First-principles data

crystal & space group & case & method & remark & result \\
\hline
the reaction CH2CH2NCH2* → CH2CHNCH2* + H* on Al-terminated Ni2Al3(10-11) & - & - & optB88-vdW//rev-vdW-DF2 & not checked against measurements & reaction energy for separately adsorbed reactants and products -0.34 eV \\
reaction Ti(CH2)(CH3)Cp2* → Ti(CH3)Cp2* + CH2* on Si-terminated C49-TiSi2(021) (axes a < c < b) & - & - & rev-vdW-DF2 & this method puts whole depositions too far uphill & reaction energy for separately adsorbed reactants and products 0.27 eV \\
aqueous species [Ru(NH$_3$)$_2$(H$_2$O)$_4$]^4+ & - & octahedral, triplet & ωB97M-V/SMD//B3LYP-D4 with no outer waters & - & HOMO energy -12.992 eV; LUMO level (possibly a diffuse orbital) -3.888 eV; gas-to-solution transfer energy (continuum solvent model) -3391.3 kJ mol⁻¹; molecular dipole moment referenced to the center of mass 1.61 D \\
amorphous indium gallium zinc oxide with an atomic ratio of In:Ga:Zn = 2:3:1 & - & O atom (neighbours Ga at 1.81 Å (which has 4 O), Ga at 1.85 Å (3 O), In at 2.24 Å (6 O); 3.26 Å from the defect) at an O vacancy (charge 0; the missing O was bonded to 1 In and 2 Ga; nearest metals Ga at 1.7 Å, Ga at 1.8 Å, In at 2.6 Å, In at 3.2 Å and Zn at 3.5 Å), 1 eV broadening, energy scale calibrated to ZnO's measured peak & LAK with a full core hole on r2SCAN geometries & such values missed their lab check; a learned potential made the glass & O K-edge absorption threshold (taken at a cross-section of 0.25 Mb) 532.13 eV; centroid energy of the O K-edge absorption spectrum between 528 and 548 eV 538.65 eV; O K-edge XANES peak energy (peak 1 of 2) 534.1 eV; O K-edge photoabsorption peak location (no. 2 of 2) 537.0 eV \\
cubic Ge & Fd-3m, no. 227 & Fe on Ge's site at the 30° Shockley partial, Burgers vector 1/6⟨112⟩, line along ⟨110⟩, glide plane (111), core structure: glide set, with its core atoms paired along the line, one defect per 16.1 Å of line & r2SCAN meta-GGA & this method missed its lab check in Si & defect–dislocation binding energy at E$_F$ = E$_V$ + 0.09 eV, positive for attraction 0.62 eV; defect–dislocation binding energy at E$_F$ = E$_V$ + 0.23 eV, positive for attraction 0.62 eV \\
adsorbate-free Ru(0001) & - & band of the antisymmetric stretch of H bonded to Ru and Si (mixed with the symmetric stretch of H bonded to Ru and Si; 2 modes per cell) at the reacting site before the step SiH2Cl* → SiH2* + Cl* (earlier: SiH2Cl2 dissociates at its bond to Cl), 1.0 nm² cell & r2SCAN+rVV10 & not checked against measurements; two H had left the Si atom beforehand, which the equation doesn't show & absolute IR intensity A per cell (E-field perpendicular to the surface) 0.1 km/mol \\
Ru on the Si site at the (011) twin boundary in MnP-type NiSi & - & most stable site, one solute atom per 0.66 nm² & r2SCAN meta-GGA & - & smallest Ru-Ni spacing around the Ru solute 2.44 angstrom; smallest Ru-Si spacing around the Ru solute 2.46 angstrom; Ru solute charge from Bader analysis -0.36 e; Voronoi volume of the Ru solute 13.2 Å3 \\
adsorbate-free Pt(111) & - & band of the Ru-O stretch of O bonded to Ru (one mode per cell) at the reacting site after the step RuO4 → RuO3* + O*, 1.1 nm² cell & r2SCAN+rVV10 & such values missed their lab check in r2SCAN+rVV10; the product may have lower forms & harmonic frequency 961 cm⁻¹ \\
second transition-state structure for HF cleavage of the Si-C bond in water for the organosilicate low-k dielectric cluster Si(OH)$_3$-CH$_3$ & - & 1 further explicit water, etchant at 1 mol/L, associative path; at this point: Si-C breaks and H transfer & ωB97M-V/SMD//B3LYP-D4 & - & WBI(Si–C_leaving) 0.44; q$_{IAO}$(central Si) 1.89 e; partial charge on the leaving carbon from intrinsic atomic orbital analysis -0.97 e \\
4H-SiC & P6$_3$mc, no. 186 & complex formed by carbon-site phosphorus and silicon-site phosphorus, on the hexagonal site of C and the quasi-cubic site of Si, net spin 0 μB at charge +2 and 1 μB at charge +1 & DD-r2SCAN + one-dimensional multiphonon theory with HSE06 coupling & one charge is never the lowest (negative U); the pair isn't bound at some charges; from an extrapolated curve; near or past the s-wave limit, so it only shows fast capture; such values missed their lab check badly, and real capture can be far faster & direct non-radiative multiphonon capture cross-section for electrons at room temperature, defect initially in charge state +2 1.2e-13 cm² \\
H loss from adsorbed Si$_3$H$_8$ to give SiH$_3$SiH$_2$SiH$_2$* and H* on the Co/Si termination of CoSi(100) after preadsorption of 3.4 CH$_2$CHCH$_2$/nm² & - & 1.17 nm² cell & rev-vdW-DF2 & this method missed its lab check on clean surfaces' barriers; the layer rearranges into a higher form than its reference, and a lower one may exist; the clean surface's value is doubtful & transition-state energy relative to that on the clean surface, both referenced to the gas phase 1.66 eV \\
amorphous SiO2 with 4.1 OH per nm² & - & etch step (*O)SiF3 + CHF3(g) → *OCHF2 + SiF4(g) (CHF3 breaking the last Si-O back bond; once the site has reacted with 2 HF), at the Si that starts bonded to F at 1.56, F at 1.57, F at 1.57 and O at 1.60 Å, whose 1.60 Å bond breaks, 1.45 nm² cell & r2SCAN+rVV10 & one patch of a glass that a learned potential made; one site of one small amorphous model; the surface is metastable, as it has a lower form & equilibrium length of the product's new O-C bond 1.37 angstrom \\